{"formula": "monoclinic VMo4", "sg": "#12", "xc": "DFT-PBEsol", "bulk modulus B [GPa]": 267}
{"formula": "monoclinic W2Mo3S9Se", "sg": "#8", "case": "sheet, thickness 1 layer", "xc": "DFT-r2SCAN", "calculated band gap Eg [eV]": 1.82}
{"formula": "hexagonal UPt3", "experimental value": "ordered moment 0.02 μB (single crystal, for U, approximate, neutron diffraction)", "xc": "DFT-HSE06", "density of electronic states g(E) within roughly 0.2 eV on either side of the Fermi level [states/eV per atom]": 0.523, "spin polarization P close to the Fermi level [%]": 68.74, "largest local spin magnetic moment μ_spin [Bohr magnetons]": 1.601}
{"formula": "trigonal SrRhO6At", "sg": "#149", "xc": "SCAN", "mh* (harmonic average over directions) [m0]": 2.076}
{"formula": "tetragonal Cs2GeBr4ClI", "sg": "#107", "xc": "DFT-r2SCAN", "cell volume per atom [Å³/atom]": 36.5}
{"formula": "tetragonal RhSn2", "sg": "#140", "case": "Pd_Rh, 1 out of 8", "xc": "rev-vdW-DF2", "density of electronic states g(E) within roughly 0.4 eV on either side of the Fermi level [states/eV per atom]": 0.387}
{"formula": "tetragonal V2Pd", "sg": "#129", "xc": "PET-OMat-S (machine-learned potential)", "formation energy from the elements [eV per atom]": -0.18}
{"formula": "Fe2Al", "case": "(0001) film, about 10 Å thick ({111} on the underlying cubic axes), with Cr for the outermost Fe", "xc": "PBEsol+DMFT", "largest long-lived d-shell local moment in the paramagnetic state [Bohr magnetons]": 4.412, "largest instantaneous d-shell moment m_inst [Bohr magnetons]": 4.487}
{"formula": "tetragonal Ti3ZnAl2 (1 1 0)", "sg": "#123", "case": "7.9-Å-thick slab", "xc": "DFT-PBEsol", "density of electronic states g(E) within roughly 0.2 eV on either side of the Fermi level [states/eV per atom]": 1.141}
{"formula": "tetragonal La3Pd2Si2N3 (1 0 0)", "sg": "#139", "case": "5.8-Å-thick slab", "xc": "DFT-HSE06", "work function Φ [eV]": 2.66}
{"formula": "tetragonal FeCo8", "sg": "#139", "xc": "MEAM (force field)", "GH [GPa]": 84.04, "Young's modulus (Voigt–Reuss–Hill average) [GPa]": 221.5, "elastic constant C11 [GPa]": 336.6, "elastic constant C12 [GPa]": 106.0, "elastic constant C13 [GPa]": 164.8, "elastic constant C33 [GPa]": 277.9}
{"formula": "tetragonal Ir3RhIn4 (1 0 0)", "sg": "#139", "case": "4.6-Å-thick slab", "xc": "DFT-r2SCAN", "⟨dNN⟩ [angstrom]": 2.769, "slab thickness d between the centres of the outermost atoms [angstrom]": 2.747, "minimum atomic pair distance r_min [angstrom]": 2.753}
{"formula": "trigonal InAl3P2Sb2 (11-20)", "sg": "#156", "case": "6.3-Å-thick slab", "xc": "DFT-r2SCAN", "γ_surf [J m-2]": 0.63}
{"formula": "NbMo3SSe7", "sg": "P3m1", "case": "neutral Cu interstitial, 36-atom cell", "xc": "HSE03", "density of electronic states g(E) within roughly 0.4 eV on either side of the Fermi level [states/eV per atom]": 0.218}
{"formula": "tetragonal Fe2CuAl3 (1 1 0)", "sg": "#123", "case": "6.1-Å-thick slab", "xc": "MACE-MPA-0 (machine-learned potential)", "γ_surf [J m-2]": 1.61}
{"formula": "triclinic CsLiCdO2", "sg": "#2", "xc": "SevenNet-l3i5 (machine-learned potential)", "formation energy from the elements [eV per atom]": -1.31}
{"formula": "SnAu2InBi", "sg": "P3m1", "xc": "r2SCAN+D3(BJ)-ATM", "cell volume per atom [Å³/atom]": 27.8}
{"formula": "ScInN2", "sg": "R3m", "case": "O substituting for N (site 2 of 8), 1 in 24", "xc": "DFT-r2SCAN", "cell parameter a [angstrom]": 3.244, "c lattice constant [angstrom]": 63.10, "avg. dopant–NN distance (6 neighbors) [angstrom]": 2.317, "per-atom volume change ΔV/V0 [%]": -0.098}
{"formula": "Cu2AgTaSSe3", "sg": "Cm", "xc": "PET-OMat-S+D3(BJ) (machine-learned potential)", "formation energy from the elements [eV per atom]": -0.43}
{"formula": "cubic NiCd3", "sg": "#221", "xc": "DFT-PBEsol", "cell parameter a [angstrom]": 4.095}
{"formula": "orthorhombic SnPtO4 (0 1 0)", "sg": "#65", "case": "13.2-Å-thick slab", "xc": "DFT-r2SCAN", "⟨dNN⟩ [angstrom]": 2.009, "slab thickness d between the centres of the outermost atoms [angstrom]": 12.47, "minimum atomic pair distance r_min [angstrom]": 1.990}
{"formula": "tetragonal TiMn3Ir2Al2", "sg": "#115", "case": "Mo_Mn (14-fold site), 1 out of 12", "xc": "DFT-r2SCAN", "remark": "doubtful", "density of electronic states g(E) within roughly 0.4 eV on either side of the Fermi level [states/eV per atom]": 0.668, "spin polarization P close to the Fermi level [%]": -41.81, "net magnetic moment of the simulation cell (spin only) [Bohr magnetons]": 35.77, "largest local spin magnetic moment μ_spin [Bohr magnetons]": 3.525}
{"formula": "monoclinic K4NaLiP2", "sg": "#12", "xc": "DFT-r2SCAN", "calculated band gap Eg [eV]": 0.91}
{"formula": "monoclinic InGa2BAs4 (0 1 0)", "sg": "#8", "case": "9.8-Å-thick slab", "xc": "DFT-PBEsol", "E_vac − E_VBM [eV]": 4.92}
{"formula": "tetragonal Y2Pd2In", "sg": "#127", "case": "Li_Pd, 1 out of 12", "xc": "optPBE-vdW", "density of electronic states g(E) within roughly 0.4 eV on either side of the Fermi level [states/eV per atom]": 0.623}
{"formula": "hexagonal Mo2Ga2C", "sg": "#194", "xc": "DFT-PBEsol", "formation energy from the elements [eV per atom]": -0.20}
{"formula": "orthorhombic Ru2NiAg", "sg": "#65", "case": "Cu_Ag, 1 out of 9", "xc": "DFT-PBEsol", "density of electronic states g(E) within roughly 0.4 eV on either side of the Fermi level [states/eV per atom]": 1.401}
{"formula": "hexagonal Hf2GaC", "sg": "#194", "case": "Zn_Ga, 1 out of 8", "xc": "DFT-r2SCAN", "cell parameter a [angstrom]": 3.278, "c lattice constant [angstrom]": 13.94, "avg. dopant–NN distance (12 neighbors) [angstrom]": 3.103, "per-atom volume change ΔV/V0 [%]": 0.128}
{"formula": "trigonal TiSnPt2S8", "sg": "#156", "case": "neutral Sn_i, 36-atom simulation cell", "xc": "optB88-vdW", "largest local spin magnetic moment μ_spin [Bohr magnetons]": 0.000}
{"formula": "tetragonal WCo3Al2 (1 0 1)", "sg": "#123", "case": "7.9-Å-thick slab", "xc": "DFT-r2SCAN", "density of electronic states g(E) within roughly 0.2 eV on either side of the Fermi level [states/eV per atom]": 0.649}
{"formula": "trigonal BiSb2Te3", "sg": "#164", "case": "N_Te (next to 3 Sb), 1 out of 18", "xc": "r2SCAN+D3(BJ)", "cell parameter a [angstrom]": 4.283, "c lattice constant [angstrom]": 24.46, "avg. dopant–NN distance (3 neighbors) [angstrom]": 2.134, "per-atom volume change ΔV/V0 [%]": -1.767}
{"formula": "trigonal WMo2CrN4", "sg": "#156", "case": "Sn_Cr (site 1 of 2), with 16.7% tin", "xc": "DFT-r2SCAN", "remark": "doubtful: this method may have relaxed the cell to another structure than the given one", "density of electronic states g(E) within roughly 0.4 eV on either side of the Fermi level [states/eV per atom]": 0.311, "spin polarization P close to the Fermi level [%]": 5.16, "net magnetic moment of the simulation cell (spin only) [Bohr magnetons]": 15.18, "largest local spin magnetic moment μ_spin [Bohr magnetons]": 3.035}